Calculated properties

RPBE//rev-vdW-DF2 predicts that CH3CH(CH3)OH adsorbed on Mo(110) precovered with 1.1 PhMe per nm² (1.75 nm² surface supercell) (remark: the same calculation in rev-vdW-DF2 missed its lab check on clean surfaces; the clean surface's cell may differ in width) has a weakening of adsorption relative to the clean surface (positive if weaker) of 0.08 eV.
ωB97X-D3(BJ) predicts that the ligand redistribution RhHF5(g) + SiH4(g) → RhH2F4(g) + SiH3F(g) has a length of the newly formed Si–F bond in the second product of 1.61 Å, a BO_Mayer(Si–F) of the new bond in product 2 of 1.06 and a Hirshfeld charge of the silicon atom in the second product of 0.43 e.
HSE06//r2SCAN+rVV10 predicts that the removal of one surface atom as NH3(g) on β-Si3N4(0001) (6.0 NH2/nm², 6.0 NH/nm²) after uptake of 5.3 HF/nm² (surface unit cell of 1.50 nm²) (remark: not checked against measurements; an upper bound) has an E_removal (easiest site found, any ligands from the surface) of 0.29 eV.
CCSD(T)//PBE0-D3(BJ) gives the gas-phase reaction Ir(OAc)3 → Ir(OAc)2 + OAc (remark: not checked against measurements; the program warned about an electronic state) a bond dissociation energy at 298 K (as an enthalpy) of 330.7 kJ/mol.
r2SCAN+rVV10 gives BCl3 adsorbed on fluorinated α-Al2O3(0001), with 5.1 terminal F and 5.1 bridging F per nm² (coverage 0.73 per nm², intact) (remark: at best metastable, as a reacted form is lower in r2SCAN+rVV10) a closest bonding distance of adsorbate Cl to surface Al of 2.29 Å, a closest bonding distance of adsorbate B to surface F of 1.56 Å and a largest adsorption-induced change in B-Cl bond length of 0.259 Å.
harmonic transition-state theory on rev-vdW-DF2 gives the step CH3CH2I* → C2H5* + I* on hfac-precovered Ru(0001) (1.3 hfac/nm²) (1.59 nm² cell, hfac: hexafluoroacetylacetonate) (remark: this method missed its lab check on clean surfaces' barriers; any barrier to entering the layer is left out; further bonds break past the saddle) a log10 of the reactive uptake coefficient at 300 °C, excluding site blocking by the layer of 0.0.
r2SCAN+rVV10 predicts that polar orthorhombic (space group No. 29) Hf0.5Zr0.5O2 with Sr on 3.12% of cation sites, compensating V_O on 1.56% and uncompensated V_O on 1.56% of O sites (fully relaxed, one Zr16Hf15SrO62 SQS, uniform shift-across (SA) switching path through Pbcm, O passing through the cation planes) (remark: not checked against measurements) has a ΔE_sw (switching barrier) of 142.5 meV per formula unit, an energy difference between the reversed and initial states at fixed dopant positions of 7.0 meV per formula unit and a spontaneous polarisation along c, taken as half the switched charge of 65.9 μC cm⁻².
r2SCAN+rVV10 gives the band of the umbrella of GeH3 bonded to Ge (one mode per cell) at the reacting site after the step GeH4(g) → GeH3* + H* (at two bonded surface atoms (bare Ge and bare Ge)) on otherwise H-passivated (110) surface of Si (1.3 nm² supercell) (remark: the product may have lower forms) a band position (harmonic approximation) of 780 cm^-1 and a harmonic frequency with H replaced by D of 559 cm^-1.